* CsRbP2O5 (space group P1): HSE06 calculated minimum direct band gap 5.869 eV